Computed values

Q: What does HSE06 give for a Br-on-Se substitution (Br_{Se}) (site 2 of 3) in ZnIn2SSe3 [P1, triclinic] (1 out of 15) (remark: doubtful: it includes the strain energy of another functional's geometry)?
A: The substitution energy is 1.19 eV.

Q: What does HSE06 give for Ga substituting for In in Np2Ni2In [P4/mbm] (1 in 6) (remark: not the ground state; doubtful: it includes the strain energy of another functional's geometry)?
A: The substitution energy is -0.62 eV.

Task: estimate the SCAN+rVV10 result for a Ta-on-Hf substitution (Ta_{Hf}) (site 1 of 3) in Hf3Ti2Se9Te [P3m1, trigonal] (1 out of 9) (remark: doubtful: it includes the strain energy of another functional's geometry).
Answer: substitution energy 2.28 eV

Q: What does GGA-PBEsol give for a Ga-on-B substitution (Ga_{B}) in β-YbBO3 (1 out of 8)?
A: The substitution energy is 2.91 eV.

Task: estimate the r²SCAN result for a Se-on-O substitution (Se_{O}) (site 1 of 4) in BaNb7O9 [P4/mmm, tetragonal] (1 out of 18).
Answer: substitution energy 4.42 eV

Q: What does AM05 give for a Sb-on-Nb substitution (Sb_{Nb}) (8-fold site) in Nb5Si3 [P6_3/mcm, hexagonal] (1 out of 20) (remark: doubtful: it includes the strain energy of another functional's geometry)?
A: The substitution energy is 3.31 eV.

Q: What does r²SCAN+rVV10 give for Ga substituting for Zn (4-fold site) in CrZnSF5 [P1] (1 in 4) (remark: doubtful: the cell isn't fully relaxed)?
A: The substitution energy is -0.96 eV.

Q: What does SevenNet-0 (machine-learned potential) give for a Re-on-Ru substitution (Re_{Ru}) (next to 5 As and 1 P) in Ru2As3P [Pm, monoclinic] (1 out of 8)?
A: The substitution energy is 0.75 eV.

Task: estimate the GGA-PBEsol result for a Co-on-Pd substitution (Co_{Pd}) (site 2 of 5) in Pd12AuSn3 [P4/mmm, tetragonal] (1 out of 24).
Answer: substitution energy 1.12 eV

Q: What does r²SCAN+SOC give for a Hf-on-Sc substitution (Hf_{Sc}) (11-fold site) in Sc6RuTe2 [P31m, trigonal] (1 out of 18) (remark: doubtful: it includes the strain energy of another functional's geometry)?
A: The substitution energy is 0.78 eV.

Q: What does HSE06 give for Mg substituting for Mn in MnPdCu4 [F-43m] (1 in 4) (remark: doubtful: it includes the strain energy of another functional's geometry)?
A: The substitution energy is -0.35 eV.

Q: What does GGA-PBEsol give for an As-on-Sb substitution (As_{Sb}) (site 1 of 3) in In8P5Sb3 [Pm, monoclinic] (1 out of 6)?
A: The substitution energy is -0.49 eV.

Q: What does PET-OMat-S (machine-learned potential) give for an In-on-Ga substitution (In_{Ga}) in Sr2RuGa6 [P-3, trigonal] (1 out of 18)?
A: The substitution energy is 0.28 eV.

Q: What does PET-OMat-S (machine-learned potential) give for Er substituting for Sc in ScAlO3 perovskite [Pnma] (1 in 8)?
A: The substitution energy is -0.26 eV.

Q: What does SevenNet-0 (machine-learned potential) give for I substituting for Cl in cubic perovskite TlMnCl3 [Pm-3m] (1 in 18)?
A: The substitution energy is 1.09 eV.

Task: estimate the r²SCAN result for an As-on-Ge substitution (As_{Ge}) (8-fold site) in Y4Ni2SnGe4 [P-1, triclinic] (1 out of 12).
Answer: substitution energy -0.53 eV